Calculated properties

compound & space group & functional & result \\
\hline
orthorhombic AgSeF5 & Pnma & r²SCAN+rVV10 & mean Bader charge (Ag) 0.85 e; mean Bader charge (Se) 2.43 e; mean Bader charge (F) -0.66 e \\
tetragonal Ag9Al2Sn & P4/mmm & r²SCAN & mean Bader charge (Ag) -0.25 e; mean Bader charge (Al) 1.00 e; mean Bader charge (Sn) 0.25 e \\
triclinic LiSiTe2 & P-1 & r²SCAN+rVV10 & mean Bader charge (Li) 0.90 e; mean Bader charge (Si) 0.69 e; mean Bader charge (Te) -0.79 e \\
monoclinic Hf2Nb2C3 & C2/m & r²SCAN & mean Bader charge (Hf) 1.83 e; mean Bader charge (Nb) 1.24 e; mean Bader charge (C) -2.04 e \\
monoclinic Hg2As3Br & C2/c & r²SCAN+rVV10 & mean Bader charge (Hg) 0.27 e; mean Bader charge (As) 0.02 e; mean Bader charge (Br) -0.59 e \\
monoclinic Li3Dy2HoSe6 & C2/m & r²SCAN & mean Bader charge (Li) 0.91 e; mean Bader charge (Dy) 1.88 e; mean Bader charge (Ho) 1.89 e; mean Bader charge (Se) -1.40 e \\
cubic Cu3Sn4O12 & Im-3 & r²SCAN & mean Bader charge (Cu) 1.29 e; mean Bader charge (Sn) 2.62 e; mean Bader charge (O) -1.20 e \\
cubic HfTa3C4 & Pm-3m & r²SCAN & mean Bader charge (Hf) 2.03 e; mean Bader charge (Ta) 2.01 e; mean Bader charge (C) -2.02 e \\
orthorhombic Sr4InSnN2 & Amm2 & r²SCAN+rVV10 & mean Bader charge (Sr) 1.34 e; mean Bader charge (In) -0.57 e; mean Bader charge (Sn) -0.93 e; mean Bader charge (N) -1.94 e \\
C26H34N4O6S2 & P-1 & r²SCAN+rVV10 & mean Bader charge (C) 0.32 e; mean Bader charge (H) 0.12 e; mean Bader charge (O) -1.23 e; mean Bader charge (N) -1.33 e; mean Bader charge (S) 0.19 e \\
Co3Mn3Sb2O16 & P1 & r²SCAN+U & mean Bader charge (Co) 1.59 e; mean Bader charge (Mn) 2.01 e; mean Bader charge (Sb) 3.05 e; mean Bader charge (O) -1.06 e \\
tetragonal HfCrAl6 & P4/mmm & r²SCAN & mean Bader charge (Hf) 0.66 e; mean Bader charge (Cr) -0.05 e; mean Bader charge (Al) -0.10 e \\